Computed values

InTa3Se6 [P63/mcm] by r2SCAN+rVV10 => DOS at the Fermi level 0.49 per eV per atom
CaO<sub>4</sub>Sb<sub>2</sub> [C2/m] by r2SCAN+rVV10 => ratio of bulk modulus to shear modulus 1.58, speed of sound (longitudinal) 3.50 km s⁻¹, transverse elastic wave velocity v<sub>t</sub> 2.05 km s⁻¹, mean acoustic wave velocity 2.27 km s⁻¹, Debye temperature 266 K, minimum lattice thermal conductivity 0.66 W m⁻¹ K⁻¹